{"compound": "Ga3Al4P2As5", "space_group": "I-4m2", "system": "point defect Zn_Al (next to 2 As and 2 P), 1 in every 8 substituted", "method": "DFT-LDA", "remark": "doubtful: it includes the strain energy of another functional's geometry", "ΔE_sub [eV]": 1.25}
{"compound": "alpha-NbPd3", "system": "point defect Re_Pd (site 1 of 2), 1 in every 27 substituted", "method": "r2SCAN+SOC", "remark": "doubtful: it includes the strain energy of another functional's geometry", "ΔE_sub [eV]": 1.40}
{"compound": "PdZn7", "space_group": "Fm-3m", "system": "Li substituting for Pd, 1 in 4", "method": "r2SCAN meta-GGA", "remark": "doubtful", "ΔE_sub [eV]": 0.93}
{"compound": "NiAl8", "space_group": "I4/mmm", "system": "point defect Ga_Al (next to 11 Al and 1 Ni), 1 in every 24 substituted", "method": "WC", "remark": "doubtful: it includes the strain energy of another functional's geometry", "ΔE_sub [eV]": 0.11}